Calculated properties

Si₂Ge₃C (Imm2, #44), +0.5% biaxial strain in the (001) plane
functional: r²SCAN
near-Fermi-level density of states (DOS, window half-width ≈ 0.2 eV): 0.024 states/eV per atom
strain energy Es: 0.542 meV/atom
half-trace of the in-plane stress tensor (compression negative): 0.968 GPa

TaVSn₂ (I4mm, #107)
functional: vdW-DF3-opt1
cell volume per atom: 20.4 Å^3/atom